Simulation summary

With binary-encounter-Bethe (BEB) theory on Hartree-Fock orbitals with an ωB97M-V threshold, we obtain for gaseous GaH2(NHMe) (name: dihydrido(methylamido)gallium) (remark: this method missed its lab check) a σ_max (total electron-impact ionization) of 9.00 Å².
With binary-encounter-Bethe (BEB) theory on G0W0 levels//ωB97X-D3(BJ), we obtain for gaseous GaMe(NH2) (name: amido(methyl)gallium) (remark: this method missed its lab check) a σ_max (total electron-impact ionization) of 9.61 Å².
Calculations on gaseous MgCl(SH) (name: chloro(sulfanyl)magnesium) with binary-encounter-Bethe (BEB) theory on G0W0 levels//ωB97X-D3(BJ) (remark: this method missed its lab check) yield a σ_max (total electron-impact ionization) of 10.6 Å².
Calculations on gaseous GaCl(AsH3) (name: (arsine)chlorogallium) with binary-encounter-Bethe (BEB) theory on G0W0 levels//ωB97X-D3(BJ) (remark: this method missed its lab check) yield a σ_max (total electron-impact ionization) of 12.7 Å².
With binary-encounter-Bethe (BEB) theory on G0W0 levels//ωB97X-D3(BJ), we obtain for gaseous SiH2(C2H4) (name: (ethylene)dihydridosilicon) (remark: this method missed its lab check) a σ_max (total electron-impact ionization) of 10.1 Å².
With binary-encounter-Bethe (BEB) theory on Hartree-Fock orbitals with an ωB97M-V threshold, we obtain for gaseous ZnMe2(OMe2) (name: (dimethyl ether)dimethylzinc) (remark: this method missed its lab check) a σ_max (total electron-impact ionization) of 16.2 Å².
Calculations on gaseous AsOI (name: iodooxoarsenic) with binary-encounter-Bethe (BEB) theory on G0W0 levels//ωB97X-D3(BJ) (remark: this method missed its lab check) yield a σ_max (total electron-impact ionization) of 10.5 Å².
With binary-encounter-Bethe (BEB) theory on G0W0 levels//ωB97X-D3(BJ), we obtain for gaseous BOBr (name: bromooxoboron) (remark: this method missed its lab check) a σ_max (total electron-impact ionization) of 6.61 Å².